Simulation summary

With r²SCAN ΔSCF, we obtain for an In atom (with a share of the trapped electrons; neighbours O at 2.07, 2.13 and 2.21 Å; nearest metal In at 2.84 Å; 1.78 Å from the defect) at an O vacancy holding one H (charge -1; as H on metal; the missing O was bonded to 2 In and 1 Zn; nearest metals In at 1.6 Å, In at 1.8 Å, Zn at 2.2 Å, Zn at 2.6 Å and In at 3.4 Å) in low-density non-crystalline InGaZnO4 (mass density 5.24 g/cm³) (remark: not checked against measurements; a learned potential made the glass; metals trap two of the electrons, and in HSE06 such forms are almost never as stable as charge +1; without the cell's charged background, about 0.2 eV higher per unit of positive charge) a XPS chemical shift ΔE_b of the In 3d level relative to its mean in the defect-free film of -0.14 eV.